Calculated properties

LDA predicts that trigonal RhBaAsO₆ (P312, trigonal) (remark: doubtful: the cell isn't fully relaxed) has a formation energy of -1.8 eV/atom. LDA predicts that tetragonal InK₂F₅ (P4/mmm, tetragonal) has a formation energy of -2.8 eV/atom. SCAN gives rhombohedral NaGeP (R3m, rhombohedral) a formation energy of -0.4 eV/atom. r²SCAN predicts that cubic InAg₂Ca (Fm-3m, cubic) has a formation energy of -0.3 eV/atom. GGA-PBEsol gives tetragonal ordered Hg₀.₅Zn₀.₅Se₀.₇₅Te₀.₂₅ (P-4m2, tetragonal) a formation energy of -0.4 eV/atom. GGA-PBEsol gives orthorhombic PdNi₅Mg₃Sb₃ (Imm2, orthorhombic) a formation energy of -0.3 eV/atom. GGA-PBEsol gives tetragonal Ru₂Sc₃Mg (P4/mmm, tetragonal) a formation energy of -0.4 eV/atom. r²SCAN gives trigonal ordered AgGa₀.₅Al₀.₅O₂ (P-3m1, trigonal) a formation energy of -1.8 eV/atom. HSE06 gives rhombohedral InNi₃Ag₂ (R-3m, rhombohedral) (remark: doubtful: it includes the strain energy of another functional's geometry) a formation energy of 0.2 eV/atom. GGA-PBEsol gives rhombohedral SnZnAs₂ (R3m, rhombohedral) a formation energy of -0.1 eV/atom. Measurements on SnZnAs2 (I-42d) find a formation enthalpy of -58.6 kJ/mol. SG4 predicts that rhombohedral ordered Ge₀.₄₃₇₅Si₀.₅₆₂₅ (R3m, rhombohedral) (remark: doubtful: it includes the strain energy of another functional's geometry) has a formation energy of 0.0 eV/atom. r²SCAN predicts that tetragonal SnInPd (P4₂/mmc, tetragonal) has a formation energy of -0.4 eV/atom.